Within DFT-PBEsol, ordered In₀.₆Al₀.₄As₀.₂Sb₀.₈ (I-4m2) is found to have a bulk modulus of 49 GPa.
Mo substituting for V in ZrVAg (P4/nmm) (1 in 8) was studied in r2SCAN+SOC, where its DOS within ~0.4 eV of EF equals 0.835 states/eV per atom.
a (100)-oriented Mo4 Ta2 Ti1 W2 surface (C2/m) (19.2 Å film) was studied in vdW-DF, where its electron work function equals 3.87 eV.
Within WC, the point defect Pb_Mg in ordered Mg₀.₂₅Zn₀.₇₅Pd (P4/mmm) (25% Pb) is found to have a DOS within ~0.4 eV of EF of 0.263 states/eV per atom.
The point defect Sb_S (site 1 of 2) in Ca5 S6 Sr1 (C2/m) (1 in 18) was studied in r2SCAN+D3(BJ), where its substitution energy E_sub equals 4.70 eV.
Within SG4, a (010)-oriented ordered Mg₀.₂Zn₀.₈Se₀.₈Te₀.₂ surface (Imm2) (8.2 Å film) is found to have a VBM depth below vacuum of 5.33 eV.
Ga2 S1 Se1 Te1 (Cc) was studied in DFT-r2SCAN, where its formation enthalpy equals -0.66 eV per atom.
Sc4PS2 (Cmcm) was studied in MACE-MPA-0 (machine-learned potential), where its formation enthalpy equals -1.53 eV per atom.
A neutral Ti vacancy (4-fold site) in Ti8CN4 (R-3m) (26-atom cell, from the pure elements) was studied in MACE-MPA-0 (machine-learned potential), where its energy of formation equals 3.98 eV.
Within DFT-r2SCAN, a (10-11)-oriented Cu2 Mg1 Zn4 surface (R-3m) (10.8 Å film) (remark: doubtful: the cells may differ in a second way, such as a distortion that only some of them made, so their differences needn't come from the stated change) is found to have a surface energy per unit area of 0.99 J/m^2.
A neutral Mg-on-Zn antisite (next to 1 Se and 3 Te) in MgZn3SeTe3 (Cm) (32-atom cell, from the pure elements) was studied in r2SCAN+D3(BJ)-ATM+SOC (remark: doubtful: it includes the strain energy of another functional's geometry), where its energy of formation equals -1.05 eV.
Within DFT-r2SCAN, a neutral Ti vacancy in Ti2ZnSn (P4/mmm) (32-atom cell) is found to have a DOS within ~0.4 eV of EF of 0.751 states/eV per atom.